Crystal; Symmetry; Case; Method; Result
AlN; -; Be(Al); r2SCAN, against HSE06's band edges; "defect's deepest level, from the nearer band edge 1.33 eV; defect's acceptor level, above the valence-band top 1.33 eV; defect's classical barrier to capture 2.17 eV"
Zr2ON2; #12; C(N); r2SCAN, against HSE06's band edges; "defect's deepest level, from the nearer band edge 1.43 eV; defect's donor level, below the conduction-band bottom 2.44 eV; defect's acceptor level, above the valence-band top 1.43 eV; defect's classical barrier to capture 0.41 eV"